Na₂UTeO₇ in Ama2
functional: r²SCAN
static dielectric constant κ: 12.8

Ga₄Se₃S in P6₃mc
functional: r²SCAN and r²SCAN+rVV10
static dielectric constant κ: 8.7

TiTaO₄ in P2₁/c
functional: r²SCAN+U and HSE06
static dielectric constant κ: 64.1

TiNbSbO6 in P-1
functional: r²SCAN
static dielectric constant κ: 45.8

Ba₃Ga₃TaSi₂O₁₄ in P321
functional: r²SCAN
static dielectric constant κ: 11.9

Ba₂Ca₂SbAsO in I4mm
functional: r²SCAN and r²SCAN+rVV10
static dielectric constant κ: 19.9

FeSnWO₆ in C2/c
functional: r²SCAN+U and HSE06
static dielectric constant κ: 23.5

NaFe₂(HPO₄)(PO₄) in P1̄
functional: r²SCAN+U and HSE06
static dielectric constant κ: 6.6

AgTa₂F₁₂ in P1̄
functional: r²SCAN+rVV10 and HSE06
static dielectric constant κ: 5.9

Zn₃InAlSe₆ in R3
functional: r²SCAN and r²SCAN+rVV10
static dielectric constant κ: 9.4

CuCd₂GaSe₄ in I4̄2m
functional: r²SCAN and r²SCAN+rVV10
static dielectric constant κ: 11.2

r-BS
functional: r²SCAN and r²SCAN+rVV10
static dielectric constant κ: 6.4